Calculated properties

| Crystal | Space group | Theory | Result |
|---|---|---|---|
| Pt3Ni5 | P4/mmm | r2SCAN meta-GGA | density of states within about 0.2 eV of the Fermi level 1.093 states/eV per atom; spin polarisation near the Fermi level -67.48 %; shear modulus (Hill average) 94.18 GPa; Young's modulus (Hill average) 248.4 GPa; elastic constant C11 366.4 GPa; elastic constant C12 155.3 GPa |
| Mg<sub>3</sub>PtPd | Cmcm | PET-MAD-S 1.6 (machine-learned potential) | volume 16.7 Å³/atom |